First-principles data

r2SCAN run on CaAg6Au6 (space group Immm) finished: lightness in the CIE L*a*b* color space = 88, color coordinate a* = -1, CIELAB yellow-blue coordinate b* = 19, CIELAB chroma C* = 19